Simulation summary

We ran HSE06 with spin–orbit coupling on the AlAs0.9375P0.0625/Al0.9375Ga0.0625As heterojunction, strained to GaAs (001) and found that its conduction-band offset (Al0.9375Ga0.0625As minus AlAs0.9375P0.0625) is 0.0525 eV, its valence-band offset (AlAs0.9375P0.0625 minus Al0.9375Ga0.0625As) is -0.0709 eV, its calculated band gap of AlAs0.9375P0.0625 is 1.99 eV and its calculated band gap of Al0.9375Ga0.0625As is 1.97 eV.
We ran a dielectric-dependent hybrid with spin–orbit coupling on the NaTaO3/Ba0.5Sr0.5TiO3 heterojunction, strained to Ba0.5Sr0.5TiO3 (001) (remark: this method failed a lab check: barrier for electrons) and found that its conduction-band offset (Ba0.5Sr0.5TiO3 minus NaTaO3) is -0.420 eV.
When Sr0.5Ca0.5TiO3/Ba0.5Pb0.5Zr0.25Ti0.75O3 on SrTiO3(001) is calculated with a dielectric-dependent hybrid with spin–orbit coupling (remark: this method failed a lab check: barrier for electrons), the conduction-band offset (Ba0.5Pb0.5Zr0.25Ti0.75O3 minus Sr0.5Ca0.5TiO3) is -0.310 eV.
We ran HSE06 with spin–orbit coupling on the In0.25Ga0.75Sb/In0.25Al0.4375Ga0.3125Sb heterojunction, strained to GaSb (001) and found that its conduction-band offset (In0.25Al0.4375Ga0.3125Sb minus In0.25Ga0.75Sb) is 0.461 eV, its valence-band offset (In0.25Ga0.75Sb minus In0.25Al0.4375Ga0.3125Sb) is 0.185 eV, its calculated band gap of In0.25Ga0.75Sb is 0.400 eV and its calculated band gap of In0.25Al0.4375Ga0.3125Sb is 1.05 eV.
We ran HSE06 with spin–orbit coupling on the Si0.59375Ge0.40625/Si0.28125Ge0.71875 heterojunction, strained to Ge (001) and found that its conduction-band offset (Si0.28125Ge0.71875 minus Si0.59375Ge0.40625) is 0.319 eV, its valence-band offset (Si0.59375Ge0.40625 minus Si0.28125Ge0.71875) is -0.159 eV, its calculated band gap of Si0.59375Ge0.40625 is 0.614 eV and its calculated band gap of Si0.28125Ge0.71875 is 0.774 eV.
We ran HSE06 with spin–orbit coupling on the Si0.375Ge0.625/Si0.625Ge0.375 heterojunction, strained to Ge (001) and found that its conduction-band offset (Si0.625Ge0.375 minus Si0.375Ge0.625) is -0.243 eV, its valence-band offset (Si0.375Ge0.625 minus Si0.625Ge0.375) is 0.126 eV, its calculated band gap of Si0.375Ge0.625 is 0.719 eV and its calculated band gap of Si0.625Ge0.375 is 0.602 eV.
We ran HSE06 with spin–orbit coupling on Al0.8125Ga0.1875N/Al0.5Ga0.5N on AlN(10−10) and found that its conduction-band offset (Al0.5Ga0.5N minus Al0.8125Ga0.1875N) is -0.387 eV, its calculated band gap of Al0.8125Ga0.1875N is 5.14 eV and its calculated band gap of Al0.5Ga0.5N is 4.47 eV.
We ran HSE06 with spin–orbit coupling on InAs0.375Sb0.625/InSb on InAs0.3125Sb0.6875(001) (remark: a layer has next to no gap) and found that its conduction-band offset (InSb minus InAs0.375Sb0.625) is 0.393 eV, its valence-band offset (InAs0.375Sb0.625 minus InSb) is -0.221 eV, its calculated band gap of InAs0.375Sb0.625 is -0.0606 eV and its calculated band gap of InSb is 0.111 eV.
We ran HSE06 with spin–orbit coupling on the Zn0.0625Cd0.9375Se/Hg0.3125Mg0.6875Se heterojunction, strained to Zn0.375Cd0.625Se (001) and found that its conduction-band offset (Hg0.3125Mg0.6875Se minus Zn0.0625Cd0.9375Se) is 0.264 eV, its valence-band offset (Zn0.0625Cd0.9375Se minus Hg0.3125Mg0.6875Se) is 0.269 eV, its calculated band gap of Zn0.0625Cd0.9375Se is 1.38 eV and its calculated band gap of Hg0.3125Mg0.6875Se is 1.91 eV.
We ran HSE06 with spin–orbit coupling on the Si0.53125Ge0.46875/Si heterojunction, strained to Si0.5Ge0.5 (001) and found that its conduction-band offset (Si minus Si0.53125Ge0.46875) is -0.407 eV, its valence-band offset (Si0.53125Ge0.46875 minus Si) is 0.244 eV, its calculated band gap of Si0.53125Ge0.46875 is 0.955 eV and its calculated band gap of Si is 0.793 eV.
We ran a dielectric-dependent hybrid with spin–orbit coupling on the KTaO3/YInO3 heterojunction, strained to YInO3 (001) (remark: this method failed a lab check: barrier for electrons) and found that its conduction-band offset (YInO3 minus KTaO3) is 1.21 eV.
When β-Al0.5In0.5GaO3/β-Ga2O3 on β-Ga2O3(001) is calculated with a dielectric-dependent hybrid with spin–orbit coupling, the conduction-band offset (β-Ga2O3 minus β-Al0.5In0.5GaO3) is 0.0594 eV, the calculated band gap of β-Al0.5In0.5GaO3 is 4.81 eV and the calculated band gap of β-Ga2O3 is 5.04 eV.
We ran a dielectric-dependent hybrid with spin–orbit coupling on the KTaO3/Sr0.5Pb0.5Zr0.75Ge0.25O3 heterojunction, strained to SrSnO3 (001) (remark: this method failed a lab check: barrier for electrons) and found that its conduction-band offset (Sr0.5Pb0.5Zr0.75Ge0.25O3 minus KTaO3) is 1.35 eV.
We ran a dielectric-dependent hybrid with spin–orbit coupling on the β-Al0.25Ga1.75O3/β-Al1.5In0.5O3 heterojunction, strained to β-Al0.75Ga1.25O3 (001) and found that its conduction-band offset (β-Al1.5In0.5O3 minus β-Al0.25Ga1.75O3) is 0.526 eV, its calculated band gap of β-Al0.25Ga1.75O3 is 5.41 eV and its calculated band gap of β-Al1.5In0.5O3 is 6.15 eV.
We ran HSE06 with spin–orbit coupling on the GaAs/AlAs0.875P0.125 heterojunction, strained to GaAs (001) and found that its conduction-band offset (AlAs0.875P0.125 minus GaAs) is 0.0344 eV, its valence-band offset (GaAs minus AlAs0.875P0.125) is 0.635 eV, its calculated band gap of GaAs is 1.30 eV and its calculated band gap of AlAs0.875P0.125 is 1.97 eV.
When the In0.0625Al0.6875Ga0.25N/Al0.875Ga0.125N heterojunction, strained to AlN (0001) is calculated with HSE06 with spin–orbit coupling, the conduction-band offset (Al0.875Ga0.125N minus In0.0625Al0.6875Ga0.25N) is 0.605 eV, the calculated band gap of In0.0625Al0.6875Ga0.25N is 4.30 eV and the calculated band gap of Al0.875Ga0.125N is 5.33 eV.